Calculated properties

1. Na$_2$TcCl$_2$F$_4$ in C2/m: HSE06 computed least direct gap 3.82 eV